First-principles data

Task: estimate the GFN1-xTB (tight binding) result for fluorite titanium(IV) oxide (Fm-3m).
Answer: energy relative to anatase 298.4 meV/atom